Computed values

Calculations on Ni₉CoZr₂ (P4/mmm) with BEEF-vdW yield a D(E) averaged from about 0.4 eV below to about 0.4 eV above EF of 0.784 states/eV per atom, a spin polarisation in the vicinity of the Fermi level of -58.54 % and a largest single-site spin moment (m_max) of 1.981 μB.

With LDA, we obtain for neutral hydrogen in an interstitial position (Hᵢ) in GaY₂Si₂ (P4/mbm) (30-atom cell) a D(E) averaged from about 0.4 eV below to about 0.4 eV above EF of 0.376 states/eV per atom.

Calculations on Cu₃AsS₂Se₂ (C2) with r2SCAN yield a D(E) averaged from about 0.4 eV below to about 0.4 eV above EF of 0.259 states/eV per atom.

Calculations on a cadmium atom occupying a magnesium lattice site (Cd_Mg) (next to 10 Mg) in PdMg₁₁Ca (C2/m) (9.09% Cd) with LAK yield a D(E) averaged from about 0.4 eV below to about 0.4 eV above EF of 0.419 states/eV per atom.